Simulation summary

r2SCAN meta-GGA gives gadolinium-doped tetragonal HfO2 (space group P42/nmc) with Gd on 6.25% of its cation sites and compensating vacancies on 1.56% of its O sites (on a (001) polar-phase template at +2% epitaxial strain, in its own energetically favored orientation, one Hf30Gd2O63 quasirandom configuration) (remark: not checked against measurements; the tetragonal cell is distorted, and is tetragonal only on average) a shortest edge of the pseudocubic cell of 5.096 Å, a middle edge of the pseudocubic cell of 5.150 Å and a longest edge of the pseudocubic cell of 5.372 Å.
PBEsol + dilute-defect thermodynamics gives orthorhombic AlZr (space group Cmcm) (0.2 at% Zr above stoichiometry) (remark: the same calculation in r2SCAN missed its lab check on diffusion in compounds; a lower path may exist) an effective activation energy at 300 °C of diffusion by the divacancy, formation plus migration (along c) of 5.36 eV.
PBE0-D3(BJ) gives the gas-phase reaction AlCl2(acac) → AlCl(acac) + Cl (acac: acetylacetonato) (remark: not checked against measurements) a bond dissociation enthalpy at 298 K of 513.9 kJ/mol and a reaction entropy at 298 K and 1 bar of 145 J/(mol K).
HISS predicts that interstitial H in amorphous InGaZnO4 (cooled at 270 K/ps) (168-atom sample no. 1) (remark: a learned potential made the glass; the activation energy is too high, to judge by measurements) has a long-range migration barrier from the deepest site (charge +1) of 1.53 eV.
r²SCAN on r²SCAN+rVV10 geometries predicts that an N atom (in a molecule with no bond to the surface; bonded to H and 2 C; donating an H bond to O) of intact adsorbed imidazole on silanol-terminated SiO2 (α-cristobalite, (101) face) with 4.9 single ≡Si–OH sites per nm² (coverage 0.61 × 10¹⁴ cm⁻²) has a Bader charge of N (ground state) of -1.38 e, a Bader charge of N (with the core hole, counting its charge) of -1.28 e and an adsorbate's gain of Bader electrons with the core hole (which overstates the charge transfer) of 0.09.
HSE06 (partly with r²SCAN force constants) + T-matrix and Boltzmann transport predicts that Sn_As in zinc-blende AsGa (space group F-43m) (1×10²⁰ cm⁻³ of defects in the -1 charge state, neglecting phonon-carrier scattering) (remark: the same calculation in r2SCAN missed its lab check on dopants that give free carriers) has a lattice thermal conductivity at 300 K (with only the defect's mass change) of 40.8 W/(m K).
ωB97M-V//r²SCAN+rVV10 predicts that the reaction N-H* + SiMe3Cl → N-SiMe3* + HCl (SiMe3Cl = chlorotrimethylsilane) on a-Si3N4 with 4.3 NH2/nm² and 4.3 NH/nm² (A = 1.16 nm² per cell) (remark: r2SCAN+rVV10 missed its lab check on barriers; its edge-sharing tetrahedra may be unusually reactive; one patch of a glass that a learned potential made; the slab has a lower form) has an activation barrier (from the adsorbed state) of 1.06 eV and a transition-state energy (relative to the separated reactants) of 0.45 eV.
ωB97M-V//ωB97X-D3(BJ) predicts that the gas-phase dissociative electron attachment e⁻ + GeMe3(NSi2H6) → GeMe3⁻ + NSi2H6 (remark: not checked against measurements) has a thermochemical threshold energy at 0 K of 2.96 eV.
LAK on r²SCAN geometries gives a Ga atom (neighbours O at 1.85, 1.91, 1.92 and 2.03 Å; H at 1.87 Å; nearest metal Ga at 2.86 Å; 1.87 Å from the defect) at an O vacancy holding two H (charge +1; as H2; the missing O was bonded to 1 In and 2 Ga; nearest metals Ga at 2.1 Å, In at 2.5 Å, Ga at 2.6 Å, Ga at 2.9 Å and Ga at 3.4 Å) in amorphous indium gallium zinc oxide with an atomic ratio of In:Ga:Zn = 1:4:1 (remark: not checked against measurements; a learned potential made the glass; the isotropic part lacks core polarization; this form is never the stable one in HSE06) an isotropic ⁶⁹Ga hyperfine coupling of 549 MHz, a principal ⁶⁹Ga hyperfine value (smallest in size) of 505 MHz, a principal ⁶⁹Ga hyperfine value (middle in size) of 509 MHz and a principal ⁶⁹Ga hyperfine value (largest in size) of 633 MHz.
DD-r²SCAN gives Y on Al's site next to a vacancy of Al in wurtzite AlN (space group P63mc) (net spin 1 μB at charge -2 and 0 μB at charge -3, in a metastable form at charge -3) (remark: such values missed their lab check) an emission width at 0 K (electron capture at charge -2) of 0.51 eV and an emission width at 0 K (hole capture at charge -3) of 0.53 eV.
optB88-vdW//rev-vdW-DF2 predicts that adsorbed MoI2 on Si-terminated tetragonal MoSi2(112) (remark: the same calculation in rev-vdW-DF2 missed its lab check) has a formation energy (against Mo(s), HI(g) and H2(g)) of -3.41 eV.
RPBE//rev-vdW-DF2 gives V3P (space group P42/n) (remark: not checked against measurements) an energy of formation (from solid V and black phosphorus) of -0.67 eV per atom.
DD-PBE0 on HSE06 geometries predicts that Ti on Hf's site in HfZrO4 (space group Pc) (polar orthorhombic phase, Hf and Zr in alternate (001) planes, charge -2, spin 1, about C1 symmetry, nucleus: Hf with 7 O at 2.06 to 2.23 Å, 3.46 Å from the atom with the most spin) has a net spin on the atom (in its Voronoi cell) of 0.008 electrons.
HISS gives B_C in 4H-CSi (k configuration on the C sublattice, M(q = 0) = 1 μ_B, M(q = -1) = 0 μ_B) (remark: this method missed its lab check) a transition level above valence band (0/-1) of 0.82 eV and a transition level below conduction band (0/-1) of 2.86 eV. As measured, CSi (4H, P63mc) has a defect level above the valence band of 0.3 eV (for B, acceptor) and a defect level above the valence band of 0.3 eV (for B, acceptor, shallowest site).
ωB97M-V//ωB97X-D3(BJ) predicts that the gas-phase dissociation Zr(iPr)(OMe)3⁺ → Zr(OMe)3⁺ + iPr (remark: not checked against measurements) has a dissociation energy at 0 K of 1.42 eV.
optB86b-vdW predicts that an antiparallel bilayer of HfS2 sliding from AbC AcB to AbC BaC stacking (under a vertical pressure of 1 GPa, sites lettered from the bottom, anions in capitals) (remark: the same calculation in r2SCAN+rVV10 missed its lab check; sensitive to the choice of valence shells) has a width of a shear domain wall (Frenkel-Kontorova model) of 3.95 nm.
DFT-LDA predicts that an antiparallel bilayer of ZrSe2 in AbC AcB stacking (at -4% biaxial strain, sites lettered from the bottom, anions in capitals) (remark: not checked against measurements; rough, as the gap is nearly or fully closed) has an interlayer spacing between the facing atomic planes of 2.894 Å, an electrostatic potential step (vacuum above minus below) of 36.7 mV, an interlayer shear mode of rigid layers of 13.6 cm-1, an interlayer breathing mode of rigid layers of 36.7 cm-1 and a mean electrostatic potential at the upper layer's atoms minus the lower's of 7.2 mV.
scalar-relativistic CCSD(T) gives a pair of neutral Sr and Ba atoms in vacuum (b = 0 trajectory on the lowest electronic state found, as a function of relative translational energy) (remark: not checked against measurements) a distance of closest approach (at 1 eV) of 3.396 Å, a distance of closest approach (at 10 eV) of 2.048 Å, a distance of closest approach (at 30 eV) of 1.676 Å, a distance of closest approach (at 100 eV) of 1.299 Å, a distance of closest approach (at 300 eV) of 0.982 Å and a distance of closest approach (at 1000 eV) of 0.706 Å.
r²SCAN+rVV10//rev-vdW-DF2 gives the dissociation of adsorbed AlH(CH3)2 into adsorbed Al(CH3)2 and H on Al/Ni-terminated NiAl(110) with 12.8 preadsorbed Al atoms per nm² (in-plane cell area 0.94 nm²) (remark: the same calculation in rev-vdW-DF2 missed its lab check on clean surfaces' barriers; the surface itself rearranges) an activation barrier from the adsorbed reactant of 0.25 eV, an energy of the transition state relative to the gas-phase reactant of -1.23 eV and an energy of the transition state less that on the clean surface, both relative to the gas of 0.81 eV.
PBEsol (partly with r²SCAN force constants) + T-matrix and Boltzmann transport gives C_Zn in wurtzite OZn (1E20 defects/cm3 of charge +2, C relaxes away from the ideal site, no phonon scattering by carriers, direction-averaged) (remark: the same calculation in r2SCAN missed its lab check on dopants that give free carriers; rough, as an atom is too loosely held to be harmonic) a lattice thermal conductivity at 300 K (with only the defect's mass change) of 41.4 W/(m K).
r²SCAN molecular dynamics predicts that the silicon recoil atom in cubic Si (space group Fd-3m) (PKA coordinated by 4 Si, 144-atom supercell, 0 K, recoil direction [0.77 -1 0.16], 43° from the direction to a bonded neighbor, impact parameter 0.7 Å with the Si atom 3.8 Å ahead, single trajectory, PKA energy 14.3 eV) has a kinetic energy of the struck atom (at 38.06 fs) of 3.40 eV, a kinetic energy of the struck atom (at 57.57 fs) of 1.48 eV and a kinetic energy of the struck atom (at 84.37 fs) of 0.47 eV.
r2SCAN meta-GGA gives Ti_Mg in cubic MgO (space group Fm-3m) (charge state +2) a Bader charge of O (mean over 6 atoms 2.0 Å from the defect's centre) of -1.52 e and a Bader charge of Mg (mean over 9 atoms 3.0 Å from the defect's centre) of 1.67 e.
HSE06 on r²SCAN+rVV10 geometries predicts that Ce-doped polar orthorhombic Hf0.5Zr0.5O2 (Pca2₁) with Ce on 6.25% of cation sites ((001) film with εxx = εyy = -3% in the film plane, one Hf15Zr15Ce2O64 SQS supercell, all polar units switched together via the tetragonal phase) (remark: not checked against measurements) has a switching barrier of 47.1 meV per formula unit.
PBE0-D3(BJ)/SMD//B3LYP-D4 with no outer waters predicts that the aqueous conversion of [Ta(C3H2O4)(OH)3(H2O)] (distorted octahedral, singlet, ligand bound by 2 carboxyl O) to [Ta(C3H3O4)(OH)4(H2O)] (octahedral, singlet, ligand bound by 1 carboxyl O, protonated at carboxyl O) (balanced by liquid water; ligand, in any protonation state: malonate) (remark: not checked against measurements) has a standard Gibbs energy change at 25 °C of 11.4 kJ/mol.
PBE0-D3(BJ)//ωB97X-D3(BJ) gives the reaction CHF2CF2CHF2(g) → CHF2CF2CF2(g) + H(g) (parent molecule: 1,1,2,2,3,3-hexafluoropropane) (remark: not checked against measurements) a bond dissociation energy at 0 K of 4.15 eV.
LAK on r²SCAN geometries predicts that an O atom (bonded to 2 In and 2 Zn; to 2 In and 1 Zn without the defect; 2.97 Å from the defect) at interstitial H (charge -1; as a hydroxyl; nearest metals Zn at 2.4 Å, Zn at 2.4 Å, In at 2.5 Å, In at 2.6 Å and Zn at 3.4 Å) in amorphous In-Zn oxide (In:Zn = 1:3) (remark: such values missed their lab check; a learned potential made the glass; it may ionize in a larger cell; metals trap two of the electrons, and in HSE06 such forms are almost never as stable as charge +1) has a quadrupole coupling C_Q of ¹⁷O of 3.95 MHz.
HSE06 ΔSCF on r²SCAN+rVV10 geometries gives a surface O atom (bonded to 4 In; 1.9 Å below the surface's top heavy atom; one of 9 alike) of bixbyite-phase In2O3(111) after hydroxylation, with 3.4 OH/nm² in bridging positions a core-level O 1s binding energy (from the vacuum level, calibrated to one measured line) of 533.95 eV and a core-level O 1s binding-energy shift (relative to the substrate's own line) of 0.13 eV.
DFT-LDA gives Zn and Zr co-doped wurtzite AlN (16.7% and 16.7% of cation sites, respectively) ((0001) thin film under +2% biaxial strain, one quasirandom Al32Zn8Zr8N48 supercell, monodomain state) (remark: the same calculation in r2SCAN+rVV10 missed its lab check) a piezoelectric constant d33,f of a clamped film (along its normal) of 13.72 pm/V.
HSE06 on r²SCAN geometries predicts that an O atom (bonded to 3 Ga; 2.80 Å from the defect) at an O vacancy holding one H (charge +1; as H on metal; the missing O was bonded to 3 Ga; nearest metals Ga at 1.9 Å, Ga at 2.2 Å, Ga at 2.3 Å, Ga at 3.3 Å and Ga at 3.7 Å) in a-Ga2O3 (remark: such values missed their lab check; a learned potential made the glass) has a quadrupole coupling C_Q of ¹⁷O of 7.14 MHz.
ωB97M(2)//PBE0-D3(BJ) gives gaseous ReI4 (remark: a ground state's spin is unsure) an energy of the doublet relative to the quartet of 2.8 kJ/mol.
PBE0-D3(BJ) on r²SCAN+rVV10 geometries gives the reaction Si-CH3 + NH3 → Si-NH2 + CH4 of one molecule with one Si-CH3 bond in carbon-doped oxide (SiCOH) with two CH3 for every three Si (amorphous Si27C18O45H54 model) (attack at the Si of one SiO3C1 unit, 1.84 Å bond taken as typical, leaving C attached to 3 H and 1 Si at 109°, 111° and 113° to this bond) (remark: the glass is a bond-switching model) a calculated gap of the cell at Γ (before the molecule comes) of 7.97 eV, a calculated gap of the cell at Γ (with the molecule beside it, before it reacts) of 6.91 eV, a calculated gap of the cell at Γ (at the transition state) of 6.78 eV and a calculated gap of the cell at Γ (in the product) of 7.23 eV.
rev-vdW-DF2//r²SCAN+rVV10 predicts that the reaction [O]* + HfCp(NMe2)3 → NMe2* + [O]Hf(C5H5)(NMe2)2 (HfCp(NMe2)3 = (cyclopentadienyl)tris(dimethylamido)hafnium) at a full inhibitor layer of butanoic acid (bound by nPrCOOH → C4H7O* + O* + ½ H2; 4.0 per nm²) on bare W(110) (1.48 nm² cell) (remark: not checked against measurements; from a constrained structure, not a true saddle) has a transition-state energy (relative to the separated reactants) of 3.39 eV and an activation barrier (from the adsorbed state) of 4.27 eV.